Calculated properties

HISS gives the C40 TiSi2(11-20) surface (thickness t = 3.9 Å) a calculated band gap E_g of 0.00 eV. Experimentally, bulk TiSi2 (ε) has a band gap of 0 eV (metallic, no gap).

r2SCAN predicts that a sheet of TiSnSe4 (P2/c) (2 layers) has a calculated band gap E_g of 0.51 eV.

r2SCAN gives the MnSi2(001) surface (#139) (thickness t = 3.7 Å) a calculated band gap E_g of 0.00 eV.

r2SCAN predicts that the (110) surface of Fe3Co3Pt2Ni2 (P4mm) (5.9 Å film) has a calculated band gap E_g of 0.00 eV.